{"formula": "LuScSi2O7", "sg": "C2", "case": "neutral Si vacancy, 33-atom cell", "xc": "DFT-PBEsol", "mean outward shift of the defect site's first shell of neighbours [Å]": 0.145, "largest shift of a host atom [Å]": 0.621}
{"formula": "ZrTiCu2", "sg": "Cm", "case": "Co(Cu) (site 1 of 3), substitution level 1/12", "xc": "DFT-PBEsol", "substitution energy [eV]": -0.5}
{"formula": "Mg2Cd2Se3Te", "sg": "Pmm2", "case": "neutral Cd-on-Te antisite, 32-atom cell, from the pure elements", "xc": "DFT-PBE", "defect formation energy [eV]": 2.8}
{"formula": "YAl2InN4", "sg": "Pmmm", "xc": "DFT-PBEsol", "remark": "doubtful", "mean electronic relative permittivity": 7.802}
{"formula": "(101) RhCo2Pt3 surface", "sg": "P4/mmm", "case": "7.9-Å-thick slab", "xc": "DFT-PBE", "density of states within about 0.2 eV of the Fermi level [states/eV per atom]": 1.463, "spin polarisation near the Fermi level [%]": -36.17, "largest spin moment on one atom [μB]": 2.061}
{"formula": "(11-20) GeSi2C2Sn surface", "sg": "P3m1", "case": "6.9-Å-thick slab", "xc": "DFT (LDA)", "surface energy [J/m2]": 1.2}
{"formula": "(110) half-Heusler YPtSb surface", "case": "4.6-Å-thick slab", "xc": "r²SCAN+rVV10", "ionization energy [eV]": 3.5}
{"formula": "(11-20) TiHfCN surface", "sg": "R3m", "case": "7.9-Å-thick slab", "xc": "DFT (r2SCAN)", "work function [eV]": 3.2}